{"compound": "AuCo7Fe2Ti2", "space_group": "P1", "system": "middle dopant–dopant configuration", "method": "r2SCAN", "remark": "doubtful", "closest separation of the Au atom pair [Å]": 3.817}
{"compound": "Pd7AuNi4Zn4", "space_group": "Immm", "system": "close pair", "method": "PBEsol", "closest separation of the Au atom pair [Å]": 3.737}
{"compound": "Ga6AuPd5Mg3Ca3", "space_group": "C2/m", "system": "two solute atoms near each other", "method": "r2SCAN", "closest separation of the Au atom pair [Å]": 3.870}